PtSiGe (Pmn21) by r2SCAN → average bond length from Si to its 4 closest atoms 2.431 Å
SiC3O8 (C2) by PBEsol → average bond length from Si to its 4 closest atoms 1.633 Å, average bond length from C to its 4 closest atoms 1.400 Å
CaZrSi2O7 (C2) by r2SCAN → average bond length from Si to its 4 closest atoms 1.630 Å
K2In2SiGe3O12 (P1) by r2SCAN → average bond length from Si to its 4 closest atoms 1.642 Å
SiGe3O8 (C2) by PBEsol → average bond length from Si to its 4 closest atoms 1.631 Å, average bond length from Ge to its 4 closest atoms 1.750 Å